DFT results

Si-for-Al substitution at the Σ9 (221)[1-10] STGB of CsCl-type RuAl, Γ = 1/0.80 atoms/nm²; r²SCAN (remark: not checked against measurements); energy change on moving the solute from a substitutional site in bulk RuAl to the most stable segregation site -0.32 eV